Ca2Fe2Si2C (C2/m), (100) surface, ending in half a plane of Ca over C and, on the other side, ending in half a plane of Ca over Si by r²SCAN → average surface energy of the two slab faces 1.55 J/m², average of the principal surface stresses (mean of both faces, tension positive) 0.4 N/m
SrRhGe3 (I4mm), (001) surface, ending in half a plane of Sr over Ge and, on the other side, ending in half a plane of Sr over Rh by r²SCAN → average surface energy of the two slab faces 1.19 J/m², average of the principal surface stresses (mean of both faces, tension positive) 0.7 N/m